| formula | space group | theory | remark | incompressibility [GPa] | measured |
|---|---|---|---|---|---|
| PdIrCo3 | P2/m | SevenNet-0 (machine-learned potential) | - | 195 | - |
| CuPt-ordered In0.5Al0.5P | - | GFN1-xTB (tight binding) | - | 68 | - |
| Cu3Al4 | C2/m | EAM (force field) | doubtful: it relaxed to a cell whose proportions differ from the given one's by over 8% | 158 | - |
| Ru3Cu | P-6m2 | PET-OMAD-S (machine-learned potential) | - | 257 | - |
| ordered Al0.25In0.5Ga0.25Te0.25Se0.75 | Cm | PBE+D3(BJ) | - | 27 | - |
| W (tungsten) | - | PET-OMat-S (machine-learned potential) | - | 293 | bulk modulus = 307 GPa |
| Sc9Al2InN12 | C2/m | PET-OMat-S+D3(BJ) (machine-learned potential) | - | 206 | - |
| PtHg2GaPb2 | R-3m | SevenNet-0 (machine-learned potential) | doubtful: it relaxed to a cell whose proportions differ from the given one's by over 8% | 36 | - |
| GeSb2Se2Te2 | R3m | rev-vdW-DF2 | - | 36 | - |
| cubic perovskite barium ruthenate | - | MACE-MPA-0 (machine-learned potential) | - | 158 | - |
| ordered In0.5Ga0.25Al0.25Sb0.25As0.75 | Pmm2 | PBEsol | - | 58 | - |
| La3Y3TaNbO14 | P1 | SevenNet-0 (machine-learned potential) | - | 106 | - |
| Cs2CdSeSO6 | R3m | SevenNet-l3i5+D3(BJ) (machine-learned potential) | - | 36 | - |
| ordered Na0.75Li0.25H | Pm-3m | PW91 | - | 26 | - |
| Ba2HfZrSO5 | Imma | SevenNet-0 (machine-learned potential) | - | 140 | - |
| Cd3HgSTeSe2 | Cm | PET-OMat-S+D3(BJ) (machine-learned potential) | - | 46 | - |